DFT results

Crystal  System  Method  Remark  Largest principal self-force constant with all other atoms frozen [eV/Å²]  Middle eigenvalue of the on-site force-constant matrix with all other atoms held fixed [eV/Å²]  on-site IFC (softest axis, other atoms fixed) [eV/Å²]
m-zirconia  complex formed by a substitutional silicon impurity at the zirconium site and a substitutional hafnium impurity at the zirconium site, charge 0, C1 symmetry, atom: the defect's Si, with 4 O as neighbours  r2SCAN  the structure may be metastable in r2SCAN  41.3  39.3  27.0